Computed values

P42/nmc-phase HfO2 whose cation sites are 3.12% Ca and whose O sites are 1.56% vacant, the vacancies compensating the dopant, clamped to the polar phase's (111) plane at -3% biaxial strain, in its own lowest orientation, one quasi-random Hf31CaO63 cell by r2SCAN+rVV10 (remark: the tetragonal cell is distorted, and is tetragonal only on average) => mean Bader charge of Ca 1.58 e, mean Bader charge of Hf 2.72 e, mean Bader charge of O -1.36 e